Within r2SCAN+rVV10//rev-vdW-DF2, RhCl3* + Al* → RhCl2* + AlCl* on the Al/Rh-terminated RhAl(110) surface (remark: this method puts whole depositions too far uphill) is found to have a surface reaction energy ΔE, each adsorbate in its own cell of -1.72 eV. Within r2SCAN+rVV10, HCl/(2×1)-O/Mo(110) with half a monolayer of threefold-site O (adsorbed without dissociation, 0.89/nm²) (remark: at best metastable, as a reacted form is lower in r2SCAN+rVV10) is found to have a net Bader charge of the adsorbate of 0.03 e and an adsorbate-induced work-function shift, Δφ of -0.22 eV. Within PBEsol (partly with r2SCAN force constants) + T-matrix and Boltzmann transport, W on Zn's site in ZnInGaO4 (space group R3m) (ordered model, charge +4, no free-carrier scattering, averaged over directions) (remark: the same calculation in r2SCAN missed its lab check on dopants that give free carriers; the defect's scattering is probably a little low; the real, disordered material conducts heat much less well) is found to have a lattice heat conductivity for 1 × 10¹⁷ defects per cubic centimetre at room temperature of 23.2 W/m-K, a lattice thermal conductivity (LTC) with 1 × 10^18 defects/cm^3 at room temperature of 22.9 W/m-K, a lattice thermal conductivity (LTC) with 1 × 10^19 defects/cm^3 at room temperature of 21.0 W/m-K, a lattice thermal conductivity at room temperature for a defect concentration of 1 × 10²⁰ cm⁻³ of 14.3 W/m-K and a lattice thermal conductivity at room temperature for a defect concentration of 1 × 10²¹ cm⁻³ of 6.74 W/m-K. An O atom (bonded to 1 In, 1 Ga and 2 Zn at 1.87 to 2.21 Å) in amorphous 1:3:2 indium-gallium-zinc oxide (pristine, quenched model 4) was studied in HSE06 on r2SCAN geometries (remark: such values missed their lab check; a learned potential made the glass), where its C_Q(¹⁷O) equals 2.73 MHz. InGaZnO₄ (space group R3m) with 6.25% Hf substitution on the In sublattice (7.7×10²⁰ cm⁻³) (crystal with Ga and Zn in separate layers, periodic array of neutral dopants, at the undoped r2SCAN lattice, site symmetry 3m, no spin-orbit coupling) was studied in r2SCAN meta-GGA (remark: not checked against measurements; another form is close in energy, and other methods may prefer it), where its Fermi level position above the conduction band edge of the undoped host in the rigid-band approximation (RBA) at the same electron count equals 1.000 eV and its Fermi-level DOS of the undoped crystal in the rigid-band approximation (RBA) at the same electron density n equals 1.5e+21 per eV per cm³. Within CCSD(T)//ωB97X-D3(BJ), the bimolecular gas-phase exchange MoO₂Br₂ + SiH₂Cl₂ → MoO₂BrCl + SiH₂BrCl (remark: not checked against measurements; its basis overbinds saddles with such heavy atoms, so the barrier is probably too low) is found to have an enthalpy of the singlet transition state relative to the separated reactants at 298 K of 102.1 kJ mol⁻¹. The etch step (*Si)2(*SiH)SnF + HF(g) + H2O(g) → (*Si)2SnF2 + *SiH2 + H2O(g) (HF breaking the Sn-Si dimer bond, with H2O as the proton's relay; Sn in place of the reacting Si atom) on H-terminated Si(100)-(2×1) (one H per dimer atom) (1.18 nm² supercell) was studied in r2SCAN+rVV10 (remark: its k-points omit Γ, so the gap may be too wide), where its slab LUMO energy vs. vacuum after reaction, with any gas-phase product removed equals -4.05 eV. cleavage of the Si–O bond in Si(CH₃)(OH)₂-OSiH₃, a molecular model of low-k organosilicate glass, by aqueous NH₃ (with 3 extra explicit water molecules and 1 M etchant, via an associative route) was studied in DLPNO-CCSD(T)/CBS//B3LYP-D4 plus ωB97M-V/SMD solvation (remark: this method missed its lab check), where its Gibbs energy change ΔG for forming the prereaction complex from the separated reactants at 25 °C equals 34.8 kJ mol⁻¹, its first transition-state free energy referenced to the reactants at infinite separation (silicon–nitrogen bond formation, 25 °C) equals 60.8 kJ mol⁻¹, its free energy of the adduct intermediate relative to the isolated reactants at 25 °C equals 59.2 kJ mol⁻¹, its relative free energy of TS2 at 25 °C (Si-O cleavage, separated reactants taken as zero) equals 119.7 kJ mol⁻¹ and its ΔGPC relative to isolated reactants (T = 25 °C) equals 91.5 kJ mol⁻¹. Within DD-RSH-CAM, an interstitial Mg atom in ferroelectric lithium tantalate (space group R3c, #161) (remark: a lower state may be missing; the guest may have taken a host atom's site; this method missed its lab check) is found to have a (+2/+1) level relative to the valence band maximum of 5.97 eV and a (+2/+1) level's depth below the conduction band minimum of 0.65 eV. Within PBEsol + defect scattering theory, the Al vacancy in Pd₂Al₃ (space group P3̄m1, #164) (Wyckoff position 1a of Al) (remark: not checked against measurements) is found to have an orientationally averaged specific residual resistivity (dilute limit) of 13.4 μΩ cm per at.%. Within B2GP-PLYP-D3(BJ)//ωB97X-D3(BJ), electron-impact ion-pair formation from gas-phase AlFBr giving AlF⁺ and Br⁻ (remark: not checked against measurements) is found to have a thermodynamic energy threshold E_thr at 0 K of 8.57 eV. HfCl₄/a-Al₂O₃, clean amorphous surface (adsorbed without dissociation, 0.90/nm²) was studied in r2SCAN+rVV10 (remark: one small patch, and a learned potential made the glass; at best metastable, as a reacted form is lower in r2SCAN+rVV10), where its closest bonding distance of adsorbate Cl to surface Al equals 2.25 Å, its closest bonding distance of adsorbate Hf to surface O equals 2.13 Å and its maximum change in Hf–Cl bond length upon adsorption equals 0.277 Å.